{"formula": "La₂RuNi₃Si₄ (lanthanum ruthenium nickel silicide)", "sg": "P4̄m2", "case": "neutral lanthanum vacancy (V_La), 30-atom cell", "xc": "r2SCAN+SOC", "DOS within ~0.4 eV of EF [states/eV per atom]": 0.448}
{"formula": "ordered Hf₀.₅Zr₀.₅NbN₂", "sg": "C2/m", "xc": "HSE06 hybrid DFT", "DOS within ~0.4 eV of EF [states/eV per atom]": 0.199}
{"formula": "Y-Cu-Zn-Ga compound Y₂CuZn₄Ga₃", "sg": "P4̄m2", "xc": "DFT (PBEsol)", "DOS within ~0.4 eV of EF [states/eV per atom]": 0.356}
{"formula": "ordered In₀.₂₅Ga₀.₇₅As₀.₅Sb₀.₅", "sg": "Pmm2", "case": "neutral antimony vacancy (V_Sb) (next to 2 Ga and 2 In), 32-atom cell", "xc": "DFT (PBEsol)", "DOS within ~0.4 eV of EF [states/eV per atom]": 0.134}
{"formula": "Ca₂LaCu₄Si₄ (calcium lanthanum copper silicide)", "sg": "Immm", "xc": "DFT-LDA", "DOS within ~0.4 eV of EF [states/eV per atom]": 0.449}
{"formula": "Sr-Ag-In compound Sr₅Ag₂In", "sg": "Fmmm", "xc": "r2SCAN meta-GGA", "DOS within ~0.4 eV of EF [states/eV per atom]": 0.731}
{"formula": "MnAl", "sg": "P4/mmm", "lab value": "MnAl (τ, P4/mmm): ordered moment = 1.94 μB (for Mn)", "xc": "SOGGA", "DOS within ~0.4 eV of EF [states/eV per atom]": 0.593, "spin polarization P close to the Fermi level [%]": -40.94, "maximum local spin moment [μB]": 2.266}
{"formula": "VPt3", "sg": "Pm-3m", "case": "W substituting for Pt, 1 in 24", "xc": "r2SCAN meta-GGA", "DOS within ~0.4 eV of EF [states/eV per atom]": 0.891, "spin polarization P close to the Fermi level [%]": 51.54, "maximum local spin moment [μB]": 1.846}
{"formula": "W-Al compound WAl₄", "sg": "P1", "case": "copper-on-aluminum substitution (Cu_Al) (site 5 of 7), 1 in 24", "xc": "r2SCAN meta-GGA", "DOS within ~0.4 eV of EF [states/eV per atom]": 0.308}
{"formula": "Fe-Al compound FeAl₆", "sg": "Cmcm", "case": "silicon-on-aluminum substitution (Si_Al) (site 1 of 3), 1 in 24", "xc": "r2SCAN-L", "DOS within ~0.4 eV of EF [states/eV per atom]": 0.329}
{"formula": "Sr-In-Au-Sn compound Sr₂InAu₃Sn₄", "sg": "P4̄m2", "xc": "DFT (PBEsol)", "DOS within ~0.4 eV of EF [states/eV per atom]": 0.288}
{"formula": "TiMoTe4", "sg": "P-3m1", "case": "I substituting for Te (site 1 of 4), 1 in 24", "xc": "rev-vdW-DF2", "DOS within ~0.4 eV of EF [states/eV per atom]": 0.434}
{"formula": "Hf2TiN2", "sg": "C2/m", "case": "S substituting for N (next to 5 Hf and 1 Ti), 1 in 12", "xc": "rev-vdW-DF2", "DOS within ~0.4 eV of EF [states/eV per atom]": 0.437}
{"formula": "BaNb₄O₆ (barium niobium oxide)", "sg": "Cmmm", "case": "carbon-on-oxygen substitution (C_O) (4-fold site), 1 in 18", "xc": "DFT (PBEsol)", "DOS within ~0.4 eV of EF [states/eV per atom]": 0.314}
{"formula": "Au-Cu compound AuCu₅", "sg": "P6̄2m", "xc": "HSEsol", "DOS within ~0.4 eV of EF [states/eV per atom]": 0.245}
{"formula": "La2TiZnBiAsO2", "sg": "I212121", "xc": "HSE06 hybrid DFT", "DOS within ~0.4 eV of EF [states/eV per atom]": 0.376}
{"formula": "rock-salt InSe", "case": "vanadium-on-indium substitution, 25% V", "xc": "r2SCAN+SOC", "DOS within ~0.4 eV of EF [states/eV per atom]": 0.454, "cell spin magnetic moment [μB]": 3.03, "maximum local spin moment [μB]": 2.742, "maximum magnitude of the site-projected orbital moment [μB]": 0.024}
{"formula": "Ti-Hf-Zr compound TiHf₆Zr₂", "sg": "Amm2", "xc": "r2SCAN+rVV10", "DOS within ~0.4 eV of EF [states/eV per atom]": 0.880, "energy relative to the composition-weighted average of TiZr₈ and TiHf₈ in their P6/mmm forms [meV per atom]": -11.08}
{"formula": "MgLa2Zn3Al4", "sg": "P-4m2", "case": "neutral Al vacancy (site 3 of 3), 30-atom cell", "xc": "PBEsol+D3(BJ)", "DOS within ~0.4 eV of EF [states/eV per atom]": 0.444}
{"formula": "Sr-Ag compound Sr₄Ag", "sg": "R3̄m", "case": "palladium-on-silver substitution (Pd_Ag), 1 in 7", "xc": "HSE06 hybrid DFT", "DOS within ~0.4 eV of EF [states/eV per atom]": 0.841}
{"formula": "Co3Pd2", "sg": "P-6m2", "case": "Ir substituting for Co (site 2 of 4), 5.56% Ir", "xc": "r2SCAN meta-GGA", "DOS within ~0.4 eV of EF [states/eV per atom]": 0.905, "spin polarization P close to the Fermi level [%]": -61.71, "cell spin magnetic moment [μB]": 37.91, "maximum local spin moment [μB]": 2.291}
{"formula": "Ca-Mg-Gd compound CaMg₆Gd", "sg": "P6̄m2", "xc": "r2SCAN meta-GGA", "DOS within ~0.4 eV of EF [states/eV per atom]": 0.586, "spin polarization P close to the Fermi level [%]": -1.76, "maximum local spin moment [μB]": 7.514}
{"formula": "Ni4Cu3In3", "sg": "P-3m1", "xc": "r2SCAN-L", "DOS within ~0.4 eV of EF [states/eV per atom]": 0.580}
{"formula": "ordered W₀.₂₅Mo₀.₇₅", "sg": "Pm3̄n", "case": "neutral tungsten vacancy (V_W), 32-atom cell", "xc": "HSE06 hybrid DFT", "DOS within ~0.4 eV of EF [states/eV per atom]": 0.484}